DFT results

[r2SCAN on r2SCAN+rVV10 geometries] bare AlN(101̄0) surface, Xe atom (bonded to Al of the surface) of reacted XeF2 (split into Xe (on Al) and 2 × F (on Al)), areal coverage of 1.08 per square nanometer (remark: other products may be lower): Xe Bader charge (ground state) = 0.02 e, QTAIM charge of Xe in the presence of the core hole, including the hole's charge = 0.91 e, gain in QTAIM electron population of the adsorbate due to the core hole (exaggerates the charge transfer) = 0.12